r²SCAN run on Mn3Ta5 in P-4m2, #115 finished: formation energy per atom = 0.04 eV per atom
HSE run on dizinc stannate in Pnma, #62 finished: computed band gap = 2.91 eV
r²SCAN run on (100)-oriented YAgCs2Br6 surface in Fm-3m, #225 finished: surface energy per unit area = 0.20 J/m2
GGA-PBEsol run on La4GeSbTe2 in P2/m, #10 finished: net magnetic moment μ = 0.00 μB per atom